First-principles data

- CrNb3B7(113) surface [Cmcm], B termination above NbCrB4: r2SCAN workfunction 4.4 eV
- ordered Ga0.2Al0.8P(010) surface [Imm2], AlP termination above AlP, AlP and AlP, from the bulk band edges: HSE06 VBM depth below vacuum 6.1 eV